monoclinic TaTi3Si3Ge [Pm] by DFT-PBEsol -> calculated density 6.727 g/cc, nearest-neighbor distance averaged over all atoms 2.574 Å, a-axis length 4.420 Å, lattice constant b 3.579 Å, cell parameter along the c axis 7.513 Å, conventional-cell β 90.07 °
orthorhombic ordered PbS0.5Se0.5 [Imma] by HSE03 (remark: doubtful: it includes the strain energy of another functional's geometry) -> energy per atom referenced to the R-3m atomic arrangement 4.244 meV atom⁻¹